Calculated properties

According to HSE, host Zn-O bond close to the interface of an amorphous Al₂O₃ film on amorphous InGaZn₄O₇ (0.2 Å into the amorphous Al2O3 from interface 1, total charge 0, reaction: among the atoms of Zn-O + HF, a step that breaks Zn-O, O-H, O-Al, Al-O, Al-O, Al-O, Al-O and F-H and forms Ga-O, O-Al, O-Al, O-Al, Al-O, Al-F, Al-O, Al-O, Al-O, Al-F, Al-O and O-H) (remark: one path at one site in one model; a more direct path may be much lower; an end point may not be fully relaxed; may include a change elsewhere in the stack; more than one step, with one saddle converged; not checked against measurements) has an energy of the transition state with respect to the neutral site plus free HF of 0.77 eV. According to r2SCAN+rVV10, a regular Ga-O bond near the interface of amorphous HfO2 on amorphous InGaZnO4 (1.4 Å into the amorphous InGaZnO4 from interface 1, total charge 0, reaction: among the atoms of Ga-O + HF, a step that breaks Ga-O, In-O, In-O, In-O, In-F, In-O, In-O, Zn-O, Zn-O, O-Hf, O-Hf and Hf-O and forms Ga-F, Ga-O, Ga-O, Ga-O, In-O, In-O, In-O, In-O, Zn-O, O-Hf, Hf-O, Hf-O and Hf-H) (remark: one path at one site in one model; a more direct path may be much lower; may include a change elsewhere in the stack; not checked against measurements) has an energy of the transition state with respect to the neutral site plus free HF of -0.03 eV. At the HSE level, V_O near the a-SiO₂/a-InGaZnO₄ interface (5.9 Å into the amorphous SiO2 from interface 2, total charge 0, reaction: Si-Si + HF → Si-F + H-Si) (remark: one path at one site in one model; not checked against measurements) shows an energy of the transition state with respect to the neutral site plus free HF of 1.58 eV and an energy of the final state with respect to the neutral site plus free HF of -0.43 eV. At the r²SCAN level, host Hf-O bond close to the interface of an amorphous HfO₂ film on amorphous In₂O₃ (2.0 Å into the amorphous HfO2 from interface 1, total charge 0, reaction: among the atoms of Hf-O + HF, a step that breaks In-O, In-O, In-O, In-O, In-O, Hf-O, Hf-O, Hf-F, Hf-O, Hf-O and Hf-F and forms In-O, In-O, In-O, In-O, Hf-O, Hf-O, Hf-F, Hf-F, Hf-O and Hf-O) (remark: one path at one site in one model; a more direct path may be much lower; may include a change elsewhere in the stack; not checked against measurements) shows an energy of the transition state with respect to the neutral site plus free HF of 0.33 eV. According to HISS, host Zn-O bond close to the interface of an amorphous HfO₂ film on amorphous InGaZn₄O₇ (0.2 Å into the amorphous HfO2 from interface 1, total charge 0, reaction: among the atoms of Zn-O + HF, a step that breaks Zn-O, Zn-O, Hf-O, Hf-F, Hf-O, Hf-O, Hf-F, Hf-O and O-H and forms Ga-O, Hf-O, Hf-O, Hf-O, Hf-F, Hf-F and O-H) (remark: one path at one site in one model; a more direct path may be much lower; not checked against measurements) has an energy of the transition state with respect to the neutral site plus free HF of 0.52 eV. At the HSE level, a normal As-As bond close to the interface between Al₂O₃ and the As-terminated In₀.₅Ga₀.₅As(001) surface (1.2 Å into the In0.5Ga0.5As from interface 1, the upper As-terminated (001) face of In0.5Ga0.5As against Al2O3, total charge 0, reaction: among the atoms of As-As + HF, a step that breaks As-As, Al-O and F-H and forms As-As, As-H, Al-F and Al-F) (remark: one path at one site in one model; a more direct path may be much lower; an end point may not be fully relaxed; not checked against measurements) shows an energy of the transition state with respect to the neutral site plus free HF of 0.26 eV. At the r2SCAN+rVV10 level, host In-O bond close to the interface of an amorphous Al₂O₃ film on amorphous InGaZnO₄ (3.3 Å into the amorphous InGaZnO4 from interface 2, total charge 0, reaction: In-O + HF → In-F + H-O) (remark: one path at one site in one model; more than one step, with one saddle converged; not checked against measurements) shows an energy of the transition state with respect to the neutral site plus free HF of -0.32 eV. At the HSE level, regular Si–Si bond near the Si(001)/SiO₂ interface (0.2 Å into the amorphous SiO2 from interface 2, total charge 0, reaction: Si-Si + HF → Si-F + H-Si) (remark: one path at one site in one model; more than one step, with one saddle converged; not checked against measurements) shows an energy of the transition state with respect to the neutral site plus free HF of 2.21 eV. According to RPBE, an O vacancy near the interface of HfO2/SiO2 on Si(001) (0.7 Å into the amorphous SiO2 from interface 1, the upper (001) face of Si against SiO2, total charge 0, reaction: Si-Si + HF → Si-F + H-Si) (remark: one path at one site in one model; an end point may not be fully relaxed; not checked against measurements) has an energy of the transition state with respect to the neutral site plus free HF of 1.16 eV and an energy of the final state with respect to the neutral site plus free HF of -1.33 eV. At the r2SCAN+rVV10 level, host In-O bond close to the interface of an amorphous Al₂O₃ film on amorphous In₃GaZn₂O₈ (1.7 Å into the amorphous In3GaZn2O8 from interface 1, total charge 0, reaction: among the atoms of In-O + HF, a step that breaks In-O, Zn-O, O-Al and O-H and forms Ga-F, In-O, In-O and O-H) (remark: one path at one site in one model; a more direct path may be much lower; not checked against measurements) shows an energy of the transition state with respect to the neutral site plus free HF of 0.51 eV. According to r²SCAN, a normal Ge-Ge bond near the interface between nitrided GeO₂ and Ge(001) (1.1 Å into the Ge from interface 2, total charge 0, reaction: among the atoms of Ge-Ge + HF, a step that breaks Ge-Ge and F-H and forms Ge-H, Ge-H and Ge-F) (remark: one path at one site in one model; a more direct path may be much lower; not checked against measurements) has an energy of the transition state with respect to the neutral site plus free HF of 1.68 eV.